{"compound": "rhombohedral TiSn3S7Te", "space_group": "No. 160", "system": "point defect V_S^{×} (site 3 of 3), 24-atom supercell, elemental reference states", "method": "LDA", "formation energy [eV]": 1.59}
{"compound": "pyrargyrite (Ag3SbS3)", "space_group": "R3c", "system": "neutral Sb vacancy, 28-atom cell, from the pure elements", "method": "PBEsol", "remark": "doubtful: it includes the strain energy of another functional's geometry", "formation energy [eV]": 3.02}
{"compound": "wurtzite AlN", "system": "point defect Al_i^{×}, aluminum-rich, 48 atoms/cell", "method": "PET-OMat-S+D3(BJ) (machine-learned potential)", "formation energy [eV]": 8.37}
{"compound": "6H-ZnS", "space_group": "P63mc", "system": "neutral Zn vacancy (site 3 of 3), 36-atom cell, S-rich", "method": "PBE+D4", "remark": "doubtful: it includes the strain energy of another functional's geometry", "formation energy [eV]": 1.96}
{"compound": "monoclinic OsRuAs4", "space_group": "No. 10", "system": "point defect V_As^{×} (next to 1 As, 2 Os and 1 Ru), 24-atom supercell, elemental reference states", "method": "PBE", "formation energy [eV]": 3.30}
{"compound": "CsCl-type RuAl", "system": "point defect Ru_Al^{×}, aluminum-rich, 32 atoms/cell", "method": "PBEsol", "formation energy [eV]": 3.63}
{"compound": "monoclinic Si2CGe", "space_group": "No. 8", "system": "point defect Si_C^{×} (site 3 of 3), 36-atom supercell, elemental reference states", "method": "LDA", "formation energy [eV]": -0.02}
{"compound": "rock-salt TaC", "system": "point defect V_Ta^{×}, tantalum-rich, 32 atoms/cell", "method": "PET-MAD-S 1.6 (machine-learned potential)", "formation energy [eV]": 3.77}
{"compound": "monoclinic GaAl6As7", "space_group": "No. 8", "system": "point defect V_As^{×} (site 6 of 7), 42-atom supercell, elemental reference states", "method": "r²SCAN", "remark": "doubtful: it includes the strain energy of another functional's geometry", "formation energy [eV]": 4.79}
{"compound": "FePtNi6", "space_group": "P4/mmm", "system": "neutral Ni vacancy (next to 4 Fe and 8 Ni), 32-atom cell, from the pure elements", "method": "PBE", "formation energy [eV]": 1.66}
{"compound": "orthorhombic BaCl2", "space_group": "No. 62", "system": "point defect V_Cl^{×} (12-fold site), chlorine-rich, 24 atoms/cell", "method": "PBEsol", "formation energy [eV]": 4.29}
{"compound": "trigonal Ga3Al5As8", "space_group": "No. 156", "system": "point defect Ga_Al^{×} (site 5 of 5), 48-atom supercell, elemental reference states", "method": "LDA", "remark": "doubtful: it includes the strain energy of another functional's geometry", "formation energy [eV]": 0.37}
{"compound": "Nb6AlGa", "space_group": "Pm-3", "system": "neutral Al-on-Nb antisite, 32-atom cell, from the pure elements", "method": "AM05", "remark": "doubtful: it includes the strain energy of another functional's geometry", "formation energy [eV]": -0.43}
{"compound": "orthorhombic PbSnO3", "space_group": "No. 63", "system": "point defect V_Sn^{×}, 30-atom supercell, elemental reference states", "method": "MACE-MPA-0+D3(BJ) (machine-learned potential)", "formation energy [eV]": 7.38}
{"compound": "trigonal HfSnS2Se2", "space_group": "No. 156", "system": "point defect Sn_S^{×} (next to 3 Sn), 24-atom supercell, elemental reference states", "method": "PBE", "remark": "doubtful: it includes the strain energy of another functional's geometry", "formation energy [eV]": 1.85}
{"compound": "TiMoS2Se2", "space_group": "P-6m2", "system": "neutral Se-on-S antisite, 24-atom cell, from the pure elements", "method": "PBE+D3(BJ)", "formation energy [eV]": 0.45}